DFT results

Compound  Symmetry  Theory  Calculated band gap [eV]
Cs3TaO2S2  Imm2  r2SCAN meta-GGA  3.5